Simulation summary

At the LAK level, interstitial O in a stack of monoclinic HfO2(010) between TiN(001) electrodes with 7.5 more O per nm² (2.4 Å inside the electrode from interface 1, 9.4×10¹³ per cm²) (remark: one site in one model; the defect moves or rebonds away from this site; includes a wider rearrangement of the stack; not checked against measurements) shows a formation energy with E_F at the electrode Fermi level, relative to O2 molecules of -0.58 eV.